DFT results

formula & space group & case & functional & volume [A^3/atom] \\
\hline
ordered Ta0.5Nb0.5RuCoAl & P-4m2 & m/n superlattice, m = 2, n = 2 & MACE-MPA-0 (machine-learned potential) & 14.0 \\
Er2B3C2 & Cmmm & - & PBEsol & 11.6 \\